Calculated properties

compound	space group	theory	remark	net spin moment [μB/atom]
Cr7Pt	I4/mmm	DFT (PBEsol)	doubtful	0.3
TlMnOSe	P4/nmm	r2SCAN+rVV10	-	1.0